DFT results

SrBi4Fe4TiO15 in Cm, No. 8 was studied in r2SCAN+U, where its density equals 7.04 g/cm³.
Within r²SCAN, Ag5(BF4)F4 in I-4, No. 82 is found to have a density of 5.68 g/cm³.
Co2Ir in C2/m, No. 12 was studied in r²SCAN, where its density equals 14.1 g/cm³.
Within r2SCAN+U, V4O3F9 in C2 is found to have a density of 3.53 g/cm³.
Ba2PrNbO6 in P21/c, No. 14 was studied in r²SCAN, where its density equals 6.25 g/cm³. Experimentally, Ba2PrNbO6 (Fm-3m) has a density of 6.462 g/cm³.
Pr3RuCl3 in Pnma was studied in r2SCAN+rVV10, where its density equals 5.89 g/cm³.
strontium bromate in Cc, No. 9 was studied in r²SCAN, where its density equals 3.97 g/cm³.
Within r²SCAN, NiV4S8 in C2/m is found to have a density of 3.91 g/cm³.
Within r²SCAN, Ba2Sr3 in R-3m, No. 166 is found to have a density of 2.93 g/cm³.
Within r²SCAN, Ba2Sr2In2N in I41/amd, No. 141 is found to have a density of 5.12 g/cm³.
Within r2SCAN+rVV10, InGaSn2S5 in Cmc21 is found to have a density of 4.70 g/cm³.
Within r2SCAN+rVV10, C12H16AgClN4O6 in P-421c is found to have a density of 1.79 g/cm³.
Within r²SCAN, W3Fe3N in Fd-3m is found to have a density of 14.1 g/cm³.
BaNiBiAs in P4/nmm, No. 129 was studied in r2SCAN+rVV10, where its density equals 7.48 g/cm³.
Yb2Cu3(TeO3)4Cl4 in P-1, No. 2 was studied in r2SCAN+U+rVV10, where its density equals 5.91 g/cm³ and its formation energy with spin-orbit coupling equals -1.599 eV/atom.
Within r²SCAN, CrAu6Al2 in Fmmm is found to have a density of 14.4 g/cm³.